{"compound": "a regular Si-Si bond with added 2 H near the interface of SiO2 on relaxed Si0.5Ge0.5(001)", "system": "0.7 Å into the Si0.5Ge0.5 from interface 2", "method": "r²SCAN", "remark": "one site in one model; this method missed its lab check", "Si–H bond length in charge state 0 [angstrom]": 1.493, "harmonic-approximation Si-H stretch wavenumber ν̃ at q = 0 [cm^-1]": 2134, "anharmonic ν̃(Si–H) stretch, charge state 0 [cm^-1]": 2051, "harmonic ν̃(Si–D) for defect charge 0 [cm^-1]": 1535, "anharmonic fundamental Si–²H stretch wavenumber, charge state 0 [cm^-1]": 1493}